Calculations on the reaction MoOCl4* → MoCl4* + O* on Mo(110) precovered with 5.3 NH per nm² (1.12 nm² cell) with harmonic transition-state theory on rev-vdW-DF2 (remark: this method missed its lab check on clean surfaces' barriers; the layer rearranges into a higher form than its reference, and a lower one may exist; may be too fast, as any rise to the separated fragments isn't counted) yield a log10 of the reactive sticking probability at 300 °C, assuming no blocking by the layer of 0.0.
Calculations on the reaction O2* → 2 O* on Rh(111) precovered with 6.0 CO per nm² (1.01 nm² cell) with harmonic transition-state theory on r2SCAN+rVV10//rev-vdW-DF2 (remark: the same calculation in rev-vdW-DF2 missed its lab check on clean surfaces' barriers; any barrier to entering the layer is left out; the slab's lower magnetic state isn't used) yield a log10 of the reactive sticking probability at 300 °C, assuming no blocking by the layer of 0.0.
With harmonic transition-state theory on optB88-vdW//rev-vdW-DF2, we obtain for the reaction Ru(EtCp)2* → Ru(cyclo[C(CHCH3)CHCHCHCH])(EtCp)* + H* on Ru(0001) precovered with 3.8 NH per nm² (simulation cell of 1.59 nm² in the surface plane) (remark: the same calculation in rev-vdW-DF2 missed its lab check on clean surfaces' barriers; any barrier to entering the layer is left out; may be too fast, as any rise to the separated fragments isn't counted) a log10 of the reactive sticking probability at 300 °C, assuming no blocking by the layer of -1.5.
Calculations on the surface reaction HCHO* → HCO* + H* on the (111) face of iridium at an initial methylcyclopentadienyl (MeCp) coverage of 1.9 nm⁻² (simulation cell of 1.61 nm² in the surface plane) with harmonic transition-state theory on RPBE//rev-vdW-DF2 (remark: any barrier to entering the layer is left out; the saddle is mainly another motion than the bond's breaking) yield a log10 of the reactive sticking probability at 300 °C, assuming no blocking by the layer of -5.0.